Si, substitutional germanium impurity adjacent to carbon in an interstitial position, charge -1, spin 1/2, about Cs symmetry, nucleus: Si with 1 C at 1.76 Å and 2 Si at 2.28 Å, with the most spin by DD-PBE0 on HSE06 geometries (remark: the isotropic part lacks core polarization) -> ²⁹Si isotropic hyperfine coupling constant -101 MHz, ²⁹Si dipolar hyperfine coupling T (A∥ = a_iso + 2T) -38.0 MHz